First-principles data

Calculations on Sn3Se4 (space group P2_1/c) with HSE yield a computed band gap of 0.00 eV.
Calculations on MoWS6 (space group P4mm) with GGA-PBEsol yield a density of states within about 0.2 eV of the Fermi level of 0.260 states/eV per atom.